Simulation summary

| crystal | case | theory | remark | 0 K thermochemical threshold energy [eV] |
|---|---|---|---|---|
| gas-phase dissociative electron attachment e⁻ + ZrEtCl → ZrEt + Cl⁻ | - | B2GP-PLYP-D3(BJ)//ωB97X-D3(BJ) | not checked against measurements; a ground state's spin is unsure | 1.82 |
| gas-phase electron-impact dissociative ionization COS + e⁻ → S⁺ + CO + 2e⁻ | - | ωB97M-V//ωB97X-D3(BJ) | not checked against measurements | 13.58 |
| dissociative electron attachment to gas-phase TaCl2(NH2) forming NH2⁻ and TaCl2 | - | PBE0-D3(BJ)//ωB97X-D3(BJ) | not checked against measurements; a ground state's spin is unsure | 3.79 |
| dissociative electron attachment to gas-phase GeH(vinyl) yielding C2H3⁻ and neutral GeH | - | PBE0-D3(BJ)//ωB97X-D3(BJ) | not checked against measurements | 2.58 |
| gas-phase DEA reaction ZrCl3(NC4H8) + e⁻ → ZrCl2(NC4H8)⁻ + Cl | ligand: pyrrolidino | ωB97M-V//ωB97X-D3(BJ) | not checked against measurements | 4.19 |
| the gas-phase ion-pair formation e⁻ + MoF3Cl3 → MoF3Cl2⁺ + Cl⁻ + e⁻ | - | PBE0-D3(BJ)//ωB97X-D3(BJ) | not checked against measurements | 7.65 |
| dissociative electron attachment to gas-phase LiBr yielding Br⁻ and Li | - | CCSD(T)//ωB97X-D3(BJ) | not checked against measurements | 0.94 |
| the gas-phase ion-pair formation e⁻ + APTES → CH3CH2OSi(O)(OCH2CH3)CH2CH2CH2NH2⁺ (rearranged) + C2H5⁻ + e⁻ | parent molecule: (3-aminopropyl)triethoxysilane | B2GP-PLYP-D3(BJ)//ωB97X-D3(BJ) | not checked against measurements | 8.21 |